Within r2SCAN+rVV10, Bi3LaMg3 (space group No. 148) is found to have a mean net atomic charge of La from Bader analysis of 1.57 e, a mean net atomic charge of Mg from Bader analysis of 1.51 e and a mean net atomic charge of Bi from Bader analysis of -2.04 e.

Within r2SCAN+rVV10, FORh (space group No. 59) is found to have a shear elastic modulus of 57.2 GPa, a Young's modulus of 142 GPa, a ν of 0.24, a ρ_calc of 6.71 g/cc, a bulk modulus B of 68.2 GPa and a universal anisotropy of 4.1.

Cl6CuPb2 (space group No. 14) was studied in r2SCAN+rVV10, where its effective density of states in the valence band at 300 K equals 4.2e+20 cm^-3, its ΔE to next VB (same spin) equals 0.00 eV and its energy separation between the spin-up and spin-down valence-band maxima equals 0.15 eV.

C6H8N4 (space group No. 33) was studied in r2SCAN+rVV10, where its C 2p PDOS per atom integrated over occupied states equals 2.5, its centroid of the occupied C 2p PDOS (E_VBM = 0) equals -5.73 eV, its H 1s PDOS per atom integrated over occupied states equals 0.5, its centroid of the occupied H 1s PDOS (E_VBM = 0) equals -7.37 eV, its N 2p PDOS per atom integrated over occupied states equals 4.0 and its centroid of the occupied N 2p PDOS (E_VBM = 0) equals -5.07 eV.